DFT results

At the r2SCAN meta-GGA level, Ca2AuGe (P21/m) shows a mean atomic volume of 25.2 Å3/atom.